* B₄Ce₂Ni₃Ru₃ (P2/m, no. 10): r²SCAN formation energy from the elements -0.55 eV per atom
* C₄CoSc₃ (Immm, no. 71): r²SCAN formation energy from the elements -0.54 eV per atom
* Ba₂BiErO₆ (C2/m, no. 12): HSE formation energy from the elements -2.49 eV per atom
* HfV2O6 (Pbcn): r2SCANh formation energy from the elements -3.07 eV per atom
* Mg6PtAg5 (Cmmm): r²SCAN formation energy from the elements -0.33 eV per atom
* RbInMo6Se6 (P-6): r²SCAN formation energy from the elements -0.68 eV per atom
* O₅STi (Pnma, no. 62): HSEsol formation energy from the elements -2.24 eV per atom; vs experiment: O5STi (phase not stated): formation enthalpy = -1637 kJ/mol (298 K)
* AgO₃₂Zr₁₅ (P1, no. 1): r²SCAN formation energy from the elements -3.44 eV per atom
* La₇LuO₄₈Sb₈Ti₈ (P312, no. 149): HSE formation energy from the elements -2.69 eV per atom
* CsPrS2 (R-3m): r²SCAN formation energy from the elements -2.11 eV per atom
* Nd4C2O (R-3m): r2SCAN+D4 formation energy from the elements -1.10 eV per atom
* Sc7SbS5 (Cmcm): r2SCAN+rVV10 formation energy from the elements -1.86 eV per atom
* SiTa (Immm, no. 71): r²SCAN formation energy from the elements -0.48 eV per atom
* P₂Tm₃ (P3̄m1, no. 164): r2SCAN+rVV10 formation energy from the elements -1.46 eV per atom
* AlGaInO₆Sc (Pna2₁, no. 33), without spin polarization: r²SCAN formation energy from the elements -2.73 eV per atom
* C₄NbU₃ (P2/c, no. 13): r2SCAN+rVV10 formation energy from the elements -0.38 eV per atom